Simulation summary

Calculations on the Cs₂CuBrCl₆ (100) surface (I4/mmm, No. 139) (7.5 Å film) with DFT-r2SCAN yield an ionization potential of 7.0 eV. With DFT-r2SCAN, we obtain for Rb2IrF6 (Fm-3m) a largest spin moment on one atom of 0.716 μB. Calculations on Ag incorporated on the Pd sublattice in L12 TiPd₃ (1 in 24) with r²SCAN+rVV10 yield a substitution energy of 1.4 eV. With TPSS, we obtain for ordered In₃Ga₆As₁.₅Sb₆.₅Bi (P3, No. 143) (far pair) (remark: doubtful: it includes the strain energy of another functional's geometry) an interaction energy of the pair (negative for attraction) of -0.048 eV. With DFT-HSE06, we obtain for a neutral Nb-on-Mo antisite in Nb3Mo3AgAl (R3) (32-atom cell) a density of states within about 0.4 eV of the Fermi level of 0.830 states/eV per atom. Calculations on the (10-10) surface of Co2Ag (P-3m1) (9.1 Å film) with DFT-PBEsol yield a computed band gap of 0.0 eV. With DFT-PBEsol, we obtain for the (100) surface of Ti5In2Bi (I4/mmm) (8.4 Å film) a work function of 4.1 eV. With PET-OMat-S (machine-learned potential), we obtain for Ti₆WIr₅ (Cmmm, No. 65) a volume of 15 Å³/atom. With DFT-PBEsol, we obtain for Sr₂Ni₃ (Immm, No. 71) a formation energy of 0.0 eV/atom. Calculations on Nb₄Mn₅Al (P4/mmm, No. 123) with DFT-PBEsol yield a bulk modulus of 220 GPa. Calculations on the MgLaAgIn (110) surface (F4̄3m, No. 216) (5.1 Å film) with r²SCAN+SOC yield a work function of 3.3 eV. With rev-vdW-DF2, we obtain for Sb incorporated on the Mo sublattice in TiMoS₂Te₂ (P6̄m2, No. 187) (1 in 4) a substitution energy of 3.2 eV. Calculations on the neutral N interstitial in Sc₆Au₅Ga (C2/m, No. 12) (36-atom cell) with DFT-PBEsol yield a density of states within about 0.4 eV of the Fermi level of 0.737 states/eV per atom. With vdW-DF2, we obtain for Sn substituting for Ta in Ta2O5 (Cmmm) (25% Sn) (remark: doubtful) a net spin moment of the cell of 0.431 μB and a largest spin moment on one atom of 0.066 μB. With DFT-r2SCAN, we obtain for a neutral Zr vacancy defect (site 2 of 2) in ZrCuGa (Imm2, No. 44) (24-atom cell) a density of states within about 0.4 eV of the Fermi level of 0.614 states/eV per atom. Calculations on the (110) surface of Ti2Mo2Ru (I4/mmm) (6.5 Å film) with DFT-r2SCAN yield a mean distance to the nearest neighbour of 2.582 Å, a distance between the film's outermost nuclei of 4.322 Å and a shortest distance between two atoms of 2.543 Å.